the study of doping limits (r²SCAN+rVV10, against HSE06's band edges) gives CdMgGe2As4 in I-4 an n-type doping limit below the conduction band minimum of -0.112 eV and a p-type doping limit above the VBM of 0.06 eV.
r2SCAN predicts that NbSc3Zn4Ag8F28 in P1 has a net magnetization of 0.00 μB per atom.
r²SCAN+U predicts that MoCrLaCaO6 in Pc has a computed direct band gap of 1.33 eV.
r²SCAN+rVV10 gives the La-Co-Sn compound La3Co2Sn7 in Cmmm a crystallographic density Dx of 7.76 g/cm³, a decomposition energy ΔEd (compound minus competing phases) of 3 meV per atom, a cohesive energy (E_coh) of 4.50 eV/atom and a density of states at the Fermi energy of 0.61 per eV per atom.
r²SCAN, against HSE06's band edges gives S at an interstitial site (S_i) in monoclinic HfO2 in P21/c a donor depth below Ec of 2.86 eV, an acceptor ionisation energy (EA − EV) of 3.19 eV and a distance of the deepest charge transition level from the closer band edge of 2.82 eV.
r²SCANh predicts that Zn7MgSi8Sb4As12 in P1 has a net magnetization of 0.00 μB per atom.
r²SCANh gives MgInCrO4 in Imma a computed band gap of 3.89 eV.
r2SCAN gives a (10-11) slab of grattarolaite (Fe3O7P) in R3m (remark: may be polar) a specific surface energy of 1.06 J/m^2.